First-principles data

Mg₂PdO₄ [#65], wavelength: 193 / HSE06 / HSE06 birefringence at 193 nm: 0.974
Y₃NbO₇ [#20] / HSE06 / HSE06 birefringence at 193 nm: 0.174 / n(193 nm, HSE06): 2.38